Simulation summary

rocksalt magnesium sulphide (Fm-3m, #225), (110) slab, thickness t = 7.3 Å; HSE06@PBE; ionization potential 5.93 eV
BiSbSeTe2 (R3m, #160), neutral native Te interstitial, vs. pure elements, 35 atoms/cell; PET-OMAD-S+D3(BJ) (machine-learned potential); formation energy E_f 2.15 eV
ordered W0.5Mo0.5O3 (P4cc, #103), neutral W on the Mo site, 32-atom supercell; PBEsol (remark: doubtful: the cell's symmetry or starting geometry may have kept it from a lower structure); mean radial displacement of the defect's first coordination shell (positive outward) 0.010 angstrom; largest displacement of a host atom 0.016 angstrom
ordered MoS0.25Se0.75Te (P3m1, #156), Mo-site Ta (next to 6 Te), site fraction 1/16; rVV10 (remark: doubtful: the moment doesn't fit the electron count, so bands are partly filled on this k-mesh); total spin magnetic moment of the cell 0.837 Bohr magnetons; largest atomic spin magnetic moment 0.141 Bohr magnetons
delafossite PtCoO2; PET-MAD-S 1.6 (machine-learned potential); atomic volume 10.2 Å3/atom
Al2AsSb (R3m), (11-20) surface, 18.7 Å film; PBEsol; ionization potential 4.87 eV
CoPt2CuAl8 (Cmmm, #65); SCAN; electronic DOS in a window of about ±0.4 eV centered on the Fermi energy 0.424 states/eV per atom
antimony sulfide (C2/m, #12), nanosheet, 3-layer slab; RPBE+D3; calculated bandgap 0.90 eV; vs experiment: bulk Sb2S3 (orthorhombic, Pnma): band gap 1.7 eV (300 K)
InGaAlAs3 (P3m1, #156), (11-20) slab, thickness t = 6.3 Å; HSE06; conduction band minimum below the vacuum level 4.51 eV
MgFeF4 (Cmmm, #65), (010) slab, thickness t = 13.7 Å; PBEsol; largest atomic spin magnetic moment 3.613 Bohr magnetons
Ta2NbV3N6 (P-6, #174); PET-OMat-S (machine-learned potential); atomic volume 10.6 Å3/atom
ordered Sn2.5Ge0.5C2 (R3m, #160), (11-20) slab, thickness t = 7.5 Å; PBEsol; ionization potential 4.58 eV
D022 vanadium trialuminide, (100) slab, thickness t = 5.7 Å; r²SCAN; electron work function 4.46 eV
periclase (magnesia); SevenNet-l3i5 (machine-learned potential); GH 99.48 GPa; aggregate Young's modulus Y (VRH) 239.4 GPa; c11 240.3 GPa; c12 81.47 GPa; c44 115.6 GPa; νH 0.203; vs experiment: shear modulus 129 GPa (isotropic-solid value), Young's modulus 310 GPa (ceramic, typical value), C11 286 GPa (single crystal, 293 K, ultrasonic), C12 95.1 GPa (293 K), C44 156.13 GPa (single crystal, 298 K), Poisson's ratio 0.18 (298 K)
Mo2As2O (R-3m), (0001) surface, 6.3 Å film; PBEsol; calculated bandgap 0.00 eV
MnP-type nickel monosilicide, (010) slab, thickness t = 10.2 Å; PBE; electron work function 4.80 eV; vs experiment: NiSi (Pnma): work function 4.82 eV
NbTi3C4 (R-3m, #166), C-site P (next to 6 Ti), site fraction 1/16; PBE; substitutional energy 0.88 eV
ordered Ba0.75Sr0.25FCl (I4mm, #107); SevenNet-l3i5+D3(BJ) (machine-learned potential); enthalpy of formation -3.42 eV per atom
Zr2CN (P4/nmm), neutral C-on-N antisite, 32-atom cell; PBEsol; electronic DOS in a window of about ±0.4 eV centered on the Fermi energy 0.203 states/eV per atom
ordered Ga0.2Al0.8Sb (Imm2, #44), (010) slab, thickness t = 10.9 Å; LAK; conduction band minimum below the vacuum level 3.97 eV
KInS2 (I-42d, #122); PBEsol; lattice constant a 7.160 angstrom; length of lattice vector c 8.772 angstrom; ρ 3.220 g/cm³; avg. NN distance rNN 2.623 angstrom; smallest interatomic separation 2.461 angstrom
α-cesium chloride (Pm-3m, #221); r²SCAN; GH 11.09 GPa; aggregate Young's modulus Y (VRH) 27.72 GPa; c11 37.21 GPa; c12 9.02 GPa; c44 9.45 GPa; νH 0.249; vs experiment: shear modulus 10.1 GPa, Young's modulus 25 GPa, C11 36.83 GPa (CsCl type, single crystal, 286 K, adiabatic), C12 8.93 GPa (single crystal, 286 K), C44 8 GPa (CsCl type, 298 K), Poisson's ratio 0.265 (CsCl type, 286 K, Hill average from single-crystal constants, ultrasonic pulse)
ScNbB4 (Pmmm, #47), B-site S (site 2 of 2), site fraction 1/16; PBE; electronic DOS in a window of about ±0.4 eV centered on the Fermi energy 0.266 states/eV per atom
ordered LiCd0.5Zn0.5P (R3m, #160); PBE; lattice constant a 4.201 angstrom; length of lattice vector c 20.63 angstrom